Relaxed structures from a DFT study of a Ga vacancy near the interface of HfO2 on GaN(0001)

They can include metastable forms and reference structures, such as a clean host or a free molecule. Learned potentials proposed many of the starting structures, and made any amorphous part.

A periodic cell (Ga149H8Hf72N150O146, charge +3), relaxed in HSE06:
525
Lattice="11.037 11.47 0 -11.92 11.47 0 0.3635 -0.1144 23.3649" pbc="T T T"
N -2.594 2.642 0.141
N 2.551 3.988 0.131
N -6.61 6.425 0.129
N 1.803 7.01 0.149
N -1.253 7.898 0.091
N -10.506 10.267 0.129
N 0.973 10.258 0.119
N -5.221 11.912 0.096
N 6.247 11.91 0.085
N -2.991 14.088 0.109
N -6.177 14.88 0.14
N 5.275 14.89 0.108
N -1.68 19.326 0.085
N -0.531 4.768 0.199
N 4.851 6.403 0.196
N 6.97 8.638 0.211
N -4.496 8.662 0.218
N -7.341 9.385 0.239
N 4.132 9.352 0.24
N 0.113 13.072 0.18
N 2.106 15.479 0.151
N -0.966 16.197 0.183
N 1.402 18.539 0.19
N -3.502 5.661 0.292
N -2.165 10.95 0.327
N 9.269 10.927 0.315
N 3.188 12.467 0.332
N -3.937 17.119 0.285
N -8.233 12.452 0.403
Ga 0.536 8.431 0.698
Ga -2.677 9.106 0.719
Ga 3.89 16.086 0.74
Ga 0.082 19.898 0.709
Ga -3.12 20.523 0.693
Ga 4.336 4.587 0.771
Ga 1.248 5.256 0.833
Ga -1.68 6.156 0.832
Ga 5.817 10.089 0.849
Ga -8.702 10.624 0.809
Ga 2.767 10.613 0.764
Ga -3.452 12.334 0.795
Ga 8.006 12.334 0.799
Ga -9.687 13.666 0.806
Ga -1.205 14.393 0.829
Ga -4.393 15.273 0.797
Ga 7.03 15.297 0.797
Ga 0.793 16.763 0.808
Ga -2.106 17.581 0.833
N 0.394 1.717 0.876
Ga 3.501 7.61 0.923
Ga -7.918 7.659 0.916
Ga -5.665 10.099 0.85
Ga -6.53 13.123 0.913
Ga 4.908 13.125 0.856
Ga 1.781 13.698 0.896
Ga -0.914 3.066 0.96
Ga -4.875 6.889 0.96
Ga 6.604 6.862 0.965
Ga -0.35 11.399 0.984
Ga -0.853 22.809 0.954
N 0.501 8.383 2.717
N -2.616 9.159 2.725
N 3.97 16.085 2.74
N 0.053 19.868 2.719
N -3.074 20.596 2.716
N -3.956 3.842 2.778
N 4.394 4.568 2.796
N 1.351 5.286 2.835
N -1.73 6.134 2.798
N 3.545 7.625 2.847
N -7.914 7.666 2.848
N -5.672 10.002 2.811
N 5.798 9.983 2.801
N -8.776 10.727 2.833
N 2.709 10.679 2.758
N -3.475 12.249 2.763
N 7.991 12.246 2.769
N 4.905 13.027 2.795
N -9.646 13.741 2.843
N 1.81 13.74 2.833
N -1.253 14.479 2.801
N -4.358 15.299 2.769
N 0.895 16.807 2.775
N -2.163 17.581 2.792
Ga 0.453 1.742 2.865
N -4.836 6.883 2.864
N 6.633 6.854 2.869
N -0.389 11.42 2.885
N -6.579 13.028 2.867
N -0.875 22.812 2.929
N -0.91 3.085 2.966
Ga -3.488 5.614 3.434
Ga 4.855 6.336 3.443
Ga 1.777 7.093 3.421
Ga -1.276 7.926 3.38
Ga -4.365 8.693 3.413
Ga 7.096 8.663 3.401
Ga 4.027 9.425 3.404
Ga -7.437 9.462 3.422
Ga 0.964 10.139 3.419
Ga -2.186 10.932 3.409
Ga 9.249 10.897 3.392
Ga -5.227 11.764 3.442
Ga 6.224 11.752 3.423
Ga 3.14 12.457 3.405
Ga -3.026 14.019 3.412
Ga 8.37 14.02 3.441
Ga -6.125 14.826 3.413
Ga 5.301 14.827 3.39
Ga 2.227 15.544 3.401
Ga -0.852 16.28 3.412
Ga -3.914 17.071 3.436
Ga 4.424 17.838 3.442
Ga 1.345 18.585 3.394
Ga -1.718 19.371 3.374
Ga 0.519 21.604 3.418
Ga 2.666 3.992 3.472
Ga -0.427 4.86 3.45
Ga -8.367 12.526 3.474
Ga 0.05 13.222 3.464
N -0.397 4.85 5.413
N -3.48 5.606 5.395
N 4.87 6.316 5.392
N -6.588 6.397 5.389
N 1.81 7.018 5.39
N -1.274 7.909 5.356
N 7.09 8.641 5.364
N -4.367 8.676 5.373
N 4.021 9.389 5.364
N -7.477 9.513 5.384
N 0.944 10.131 5.378
N -2.172 10.942 5.366
N 9.258 10.927 5.362
N -5.262 11.748 5.386
N 6.228 11.711 5.37
N 3.143 12.454 5.357
N 0.053 13.224 5.404
N -3.012 14.006 5.376
N 8.388 13.988 5.407
N -6.066 14.81 5.364
N 5.318 14.793 5.35
N 2.247 15.541 5.364
N -0.835 16.297 5.38
N -3.908 17.085 5.387
N 1.373 18.593 5.364
N -1.713 19.378 5.357
N 0.511 21.64 5.382
N -8.474 12.776 5.545
N 2.725 3.739 5.553
Ga -1.737 6.18 6.035
Ga -4.82 6.903 6.015
Ga 6.653 6.857 6.011
Ga 3.566 7.613 6.009
Ga -7.912 7.685 6.002
Ga 0.496 8.354 6.022
Ga 8.829 9.101 6.028
Ga -2.603 9.177 6.027
Ga 5.773 9.918 6.001
Ga -5.684 9.955 6.009
Ga 2.704 10.669 5.996
Ga -8.807 10.781 6.027
Ga -0.391 11.428 5.993
Ga -3.466 12.229 6.014
Ga 7.959 12.199 6.044
Ga 4.898 12.988 5.972
Ga -6.531 13.064 6.006
Ga 1.825 13.741 5.979
Ga -1.252 14.513 6.032
Ga -4.304 15.296 6.003
Ga 7.039 15.314 6.013
Ga -7.405 16 6.03
Ga 3.999 16.075 5.992
Ga 0.928 16.805 6.008
Ga -2.141 17.581 6.012
Ga 0.053 19.808 6.023
Ga -1.116 3.298 6.126
Ga 1.378 5.242 6.064
N -9.497 13.797 6.052
Ga -0.945 22.577 6.056
N 2.377 2.31 7.587
N 5.796 9.915 7.948
N -8.762 10.704 7.943
N 2.713 10.673 7.943
N -0.379 11.447 7.946
N 11.094 11.471 7.895
N -6.488 12.987 7.924
N 4.938 12.972 7.909
N 1.84 13.743 7.922
N -4.302 15.285 7.949
N 4.043 16.056 7.93
N -0.817 3.056 7.973
N 4.533 4.592 7.951
N 1.386 5.319 7.994
N -1.706 6.105 7.986
N -4.803 6.883 7.972
N 6.684 6.889 7.968
N 3.577 7.626 7.963
N 0.486 8.37 7.974
N -2.588 9.159 7.982
N 8.894 9.171 7.977
N -5.671 9.922 7.95
N -3.438 12.202 7.963
N 8.012 12.193 7.977
N -1.237 14.522 8.005
N 7.139 15.276 7.953
N 0.94 16.815 7.973
N -2.136 17.587 7.973
N 3.135 19.121 7.958
N 0.044 19.869 7.97
Ga 0.577 1.779 8.448
Ga 2.776 4.07 8.488
Ga -8.256 12.493 8.459
Ga 3.17 12.47 8.53
Ga -6.065 14.768 8.54
Ga 5.347 14.752 8.539
Ga 2.284 15.521 8.539
Ga -3.487 5.605 8.597
Ga 4.919 6.382 8.603
Ga 1.825 7.127 8.613
Ga -4.352 8.669 8.641
Ga 7.119 8.673 8.64
Ga -7.423 9.422 8.591
Ga 4.038 9.41 8.598
Ga 0.939 10.175 8.563
Ga -2.118 10.932 8.638
Ga -5.198 11.686 8.584
Ga 6.224 11.684 8.594
Ga 0.097 13.216 8.588
Ga -3.009 13.979 8.585
Ga 8.413 13.963 8.607
Ga -0.823 16.322 8.636
Ga -3.907 17.081 8.587
Ga 4.459 17.838 8.591
Ga 1.382 18.596 8.606
Ga -1.726 19.357 8.649
Ga 0.517 21.653 8.562
Ga -0.378 4.877 8.668
Ga -1.284 7.895 8.656
Ga 9.327 10.937 8.655
N 0.589 1.775 10.428
N 2.77 4.023 10.419
N -8.294 12.505 10.374
N 3.207 12.47 10.45
N -6.083 14.74 10.444
N -3.493 5.581 10.537
N -7.444 9.431 10.538
N 0.936 10.176 10.497
N -5.21 11.67 10.517
N 6.259 11.668 10.53
N 8.454 13.948 10.549
N 5.375 14.727 10.456
N 2.326 15.503 10.469
N -3.941 17.066 10.531
N 0.493 21.676 10.469
N -0.367 4.844 10.644
N 4.881 6.366 10.556
N 1.802 7.106 10.581
N -1.287 7.874 10.606
N -4.362 8.675 10.589
N 7.122 8.69 10.587
N 4.033 9.409 10.551
N -2.097 10.932 10.599
N 9.389 10.947 10.594
N 0.132 13.222 10.56
N -3.017 13.952 10.553
N -0.814 16.329 10.645
N 4.44 17.83 10.552
N 1.36 18.593 10.579
N -1.73 19.356 10.601
Ga -0.791 3.01 11.038
Ga -8.767 10.738 11.033
Ga 2.366 2.272 11.091
Ga 4.537 4.533 11.081
Ga 1.484 5.271 11.116
Ga -4.808 6.889 11.142
Ga 6.67 6.905 11.139
Ga 0.474 8.431 11.134
Ga 2.707 10.711 11.066
Ga -6.521 12.973 11.081
Ga 1.936 13.731 11.111
Ga -1.231 14.494 11.057
Ga -4.353 15.258 11.051
Ga 7.105 15.253 11.059
Ga 4.083 16.003 11.116
Ga 1.032 16.746 11.117
Ga 0.031 19.924 11.105
Ga 0.118 -0.002 11.215
Ga 3.561 7.653 11.201
Ga -0.335 11.436 11.245
Ga -3.472 12.138 11.167
Ga 7.995 12.13 11.176
Ga 4.953 12.963 11.15
Ga 3.13 19.134 11.176
Ga -1.772 6.118 11.299
Ga -2.598 9.159 11.34
Ga 8.886 9.161 11.342
Ga -5.7 9.946 11.271
Ga 5.767 9.94 11.279
Ga -2.218 17.591 11.299
O -8.989 11.051 12.807
O -0.873 2.739 12.882
O 2.068 5.251 12.928
H -2.613 9.248 12.895
H 8.87 9.27 12.894
O 2.51 10.998 12.851
O 4.948 12.733 12.946
O -6.58 12.775 12.866
O -1.293 14.24 12.903
O -4.387 15.143 12.916
O 7.087 15.118 12.92
O -7.104 15.72 12.9
O 4.374 15.684 12.933
O 1.642 16.729 12.913
O 2.454 2.401 12.966
O -5.035 6.852 12.981
O 6.392 6.925 12.975
O 0.641 8.563 13.009
O 2.085 13.823 12.998
O 0.211 20.111 12.961
O 0.348 0.1 13.082
O -2.167 6.217 13.073
O 3.374 7.846 13.082
O -5.81 9.915 13.128
O 5.634 9.924 13.137
O -0.088 11.507 13.118
O 7.869 12.049 13.094
O -3.599 12.073 13.085
O -2.7 17.706 13.062
O 2.981 19.322 13.053
Hf 1.531 6.992 13.941
Hf -3.07 13.936 13.877
Hf 8.38 13.902 13.89
Hf 1.112 18.51 13.851
Hf 0.695 1.923 13.979
Hf 0.275 13.365 13.952
Hf -5.46 16.596 14.034
Hf -5.03 5.067 14.101
Hf -7.96 12.275 14.093
Hf 3.505 12.257 14.132
Hf -6.301 8.017 14.154
Hf 5.111 8.033 14.188
Hf 3.369 4.334 14.297
Hf -10.221 10.187 14.308
Hf 1.248 10.156 14.317
Hf 2.914 15.804 14.317
O 4.708 6.023 14.6
Hf -4.513 11.039 14.635
Hf 6.879 11.048 14.634
O -0.473 17.463 14.635
O 4.293 17.487 14.61
O -0.014 5.915 14.731
O -4.588 8.959 14.94
O -2.497 4.062 15.038
Hf -2.027 6.158 15.009
O 6.809 8.986 14.977
O -2.877 15.557 15.03
Hf -2.476 17.662 15.001
O -8.347 10.433 15.081
O 3.104 10.407 15.139
O -10.003 12.279 15.142
O 1.05 14.868 15.133
O 1.485 3.376 15.221
O 1.467 12.268 15.158
O -1.399 13.28 15.347
O -7.923 13.999 15.323
O -1.008 1.808 15.373
O 3.573 13.961 15.407
O 1.994 17.382 15.358
O 1.028 19.775 15.414
O 2.43 5.817 15.49
O 1.469 8.239 15.496
O 5.134 11.827 15.543
O -6.296 11.855 15.454
O -4.076 13.159 15.507
O 7.314 13.162 15.517
O -4.023 6.249 15.575
O -4.477 17.767 15.567
O -5.855 15.542 15.69
O -0.088 10.143 15.812
O 5.567 15.534 15.795
O -0.54 21.663 15.804
O -2.84 10.695 15.853
O 8.548 10.693 15.894
O 4.288 8.328 16.134
O -7.15 8.359 16.059
O -1.743 7.91 16.202
O -2.222 19.41 16.236
Hf 0.265 16.403 16.269
Hf 0.697 4.888 16.403
Hf -3.579 8.829 16.631
Hf -5.85 13.69 16.591
Hf 7.801 8.77 16.669
Hf -1.131 11.649 16.678
Hf 10.245 11.589 16.666
Hf 5.563 13.66 16.7
Hf 4.182 10.343 16.847
Hf -7.214 10.35 16.756
O -1.917 16.768 16.829
Hf -2.151 3.133 16.879
O -1.51 5.227 16.852
Hf -9.359 13.591 16.883
Hf 2.125 13.646 16.929
Hf -2.534 14.583 16.873
O -5.161 10.197 17.041
Hf 2.561 18.562 16.965
Hf 3.002 7.061 17.053
O 6.225 10.141 17.128
Hf 0.034 8.552 17.166
O 2.033 15.752 17.226
Hf -0.388 20.018 17.153
O 4.58 5.699 17.293
O 4.185 17.31 17.331
Hf -4.84 5.442 17.431
Hf -5.311 16.876 17.378
O 0.426 18.068 17.352
O 2.322 4.114 17.513
O 0.773 6.56 17.514
O -4.368 14.926 17.53
O 0.855 1.29 17.62
O -8.312 11.945 17.567
O 0.462 12.728 17.598
O 7.08 14.888 17.578
O -0.569 15.116 17.612
O 3.11 11.938 17.699
O -0.19 3.655 17.788
O 1.67 20.369 17.812
O -4.538 7.491 17.876
O 6.772 7.452 17.877
O 2.073 8.853 17.892
O -7.384 14.28 17.907
O -2.08 12.896 18.009
O 9.326 12.869 18.053
O 3.91 14.225 18.122
O -0.783 10.176 18.19
O -1.328 21.617 18.174
O -5.74 12.388 18.277
O 5.684 12.37 18.367
O -3.226 9.561 18.633
O 8.139 9.475 18.667
O -6.959 9.798 18.738
O -3.118 5.728 18.84
O 4.411 9.818 18.85
Hf 3.298 16.142 18.813
Hf -1.596 17.049 18.835
O -3.53 17.31 18.771
Hf 3.81 4.581 18.864
Hf -1.16 5.507 18.902
O 3.106 6.626 19.102
O -1.124 7.555 19.12
Hf -5.034 10.546 19.108
O 2.589 18.182 19.068
O -1.123 19.023 19.094
Hf -0.166 2.145 19.22
Hf 6.359 10.53 19.154
Hf -0.373 13.8 19.207
O 5.353 16.245 19.246
O -6.053 16.251 19.256
Hf -7.466 12.634 19.415
O 1.564 14.646 19.418
Hf -8.521 8.913 19.635
Hf 3.89 12.538 19.632
O -1.907 15.167 19.629
O 2.809 2.585 19.665
O -1.581 3.619 19.705
Hf -3.526 7.578 19.679
Hf -4.227 18.976 19.747
Hf 2.836 8.924 19.75
Hf 9.591 10.343 19.941
Hf -1.787 10.491 19.93
O -8.948 10.827 20.205
O -0.062 0.42 20.281
O -0.484 12.063 20.297
O -4.979 8.916 20.405
O 2.411 10.728 20.412
O -3.529 11.624 20.408
O 7.918 11.563 20.434
O 6.368 8.912 20.495
O -6.158 11.501 20.648
O 1.391 5.017 20.703
O 5.271 11.488 20.741
O -6.437 13.92 20.746
O 5.063 13.93 20.734
O 1.323 7.837 20.801
O -2.869 19.972 20.839
O 1.033 19.596 20.932
O 3.952 4.731 21.036
O -2.42 8.759 20.982
O 3.386 16.226 20.974
O -1.961 17.325 21.043
O -1.394 5.847 21.089
O -7.393 7.968 21.077
O 0.78 16.826 21.07
O -4.59 6.449 21.168
O 3.941 7.917 21.165
O -0.273 9.863 21.202
O 2.401 13.037 21.209
Hf -5.814 15.835 21.186
Hf 5.672 15.843 21.154
O -5.155 17.886 21.228
Hf -1.002 19.163 21.224
O 0.149 2.832 21.256
Hf -0.655 7.822 21.281
O -0.311 14.358 21.303
O -4.033 14.815 21.285
O 7.429 14.835 21.32
O -0.938 21.214 21.324
Hf 2.615 6.388 21.404
Hf -10.423 11.09 21.443
Hf 2.166 3.28 21.451
Hf -4.827 12.756 21.477
Hf 6.64 12.771 21.481
Hf 1.606 14.935 21.477
Hf 2.245 18.009 21.5
Hf 1.001 11.452 21.611
Hf -1.519 3.887 21.711
Hf -1.997 15.381 21.677
Hf -5.641 8.027 22.035
O -9.666 12.812 21.979
Hf 5.698 8.023 22.134
H -3.251 5.771 22.665
H -1.707 10.845 22.682
H 9.739 10.821 22.671
H 3.511 12.465 22.683
H -3.67 17.248 22.662
H -7.893 12.37 22.753
